Calculations on monoclinic Al2Ni in C2/m ((001)-plane biaxial strain: -2.25%) with PET-OMat-S (machine-learned potential) yield an energy relative to the unstrained cell of 8.250 meV/atom and a mean in-plane stress, positive in tension of -4.540 GPa. With PET-MAD-S 1.6 (machine-learned potential), we obtain for Ba3Zr2S7 in I4/mmm (-2.4% biaxial strain in the (001) plane, other dimensions held) an energy relative to the unstrained cell of 16.12 meV/atom and a mean in-plane stress, positive in tension of -4.267 GPa. With GGA-PBEsol, we obtain for trigonal AlGaP2 in P3m1 (-1% [11-20] uniaxial strain) an energy relative to the unstrained cell of 0.844 meV/atom and a uniaxial stress, positive in tension of -1.336 GPa. Calculations on hexagonal Ge3Si in P-6m2 (+2% axial strain along [0001] at fixed cross-section) with GFN1-xTB (tight binding) yield an energy relative to the unstrained cell of 3.932 meV/atom and a uniaxial stress, positive in tension of 2.587 GPa. With r²SCAN, we obtain for Si5Ge3 in P-43m (-2.25% uniaxial strain along [110], other dimensions held) an energy relative to the unstrained cell of 6.266 meV/atom and a uniaxial stress, positive in tension of -4.312 GPa. With PBE+D3(BJ), we obtain for a sheet of GaTe (+3% uniaxial strain in its plane, at right angles to a shortest lattice vector) an energy relative to the unstrained cell of 5.525 meV/atom and a uniaxial stress, positive in tension of 1.625 N/m. Calculations on Nb2AsP in Pc (+0.75% uniaxial strain along [001]) with MACE-MPA-0 (machine-learned potential) yield an energy relative to the unstrained cell of 0.621 meV/atom and a uniaxial stress, positive in tension of 1.612 GPa. Calculations on trigonal Zn2MgO3 in P3m1 ((0001)-plane biaxial strain: +1.5%) with rigid-ion Morse (force field) yield an energy relative to the unstrained cell of 3.924 meV/atom and a mean in-plane stress, positive in tension of 3.498 GPa. With SevenNet-0 (machine-learned potential), we obtain for SnGe8Si in Cm (+1.5% biaxial strain in the (001) plane) an energy relative to the unstrained cell of 1.858 meV/atom and a mean in-plane stress, positive in tension of 0.828 GPa. Calculations on orthorhombic Al6Zn3Nb4Si3 in Pmm2 ((010)-plane biaxial strain: +1%) with MACE-MPA-0 (machine-learned potential) yield an energy relative to the unstrained cell of 2.130 meV/atom and a mean in-plane stress, positive in tension of 2.241 GPa. With GGA-PBEsol, we obtain for Cu2ZnGeTe4 in I-4 (+1.6% biaxial strain in the (001) plane) an energy relative to the unstrained cell of 2.969 meV/atom and a mean in-plane stress, positive in tension of 1.090 GPa. With PET-MAD-S 1.6 (machine-learned potential), we obtain for monoclinic GeSiO4 in P21/c ((010)-plane biaxial strain: -2.4%) an energy relative to the unstrained cell of 15.59 meV/atom and a mean in-plane stress, positive in tension of -12.36 GPa. Calculations on tetragonal ZrHfO4 in P-4m2 ((100)-plane biaxial strain: +1.5%) with WC yield an energy relative to the unstrained cell of 4.628 meV/atom and a mean in-plane stress, positive in tension of 4.122 GPa. With SevenNet-0 (machine-learned potential), we obtain for a sheet of InTe (+1% uniaxial strain in its plane, at right angles to a shortest lattice vector) an energy relative to the unstrained cell of 0.362 meV/atom and a uniaxial stress, positive in tension of 0.272 N/m. Calculations on trigonal ZrRbCsF6 in P-3m1 (+1.5% [1-100] uniaxial strain) with MACE-MPA-0 (machine-learned potential) yield an energy relative to the unstrained cell of 0.289 meV/atom and a uniaxial stress, positive in tension of 0.286 GPa. With DFT-LDA, we obtain for hexagonal MoWSe4 in P-6m2 ((0001)-plane biaxial strain: +1.5%) an energy relative to the unstrained cell of 6.003 meV/atom and a mean in-plane stress, positive in tension of 3.434 GPa.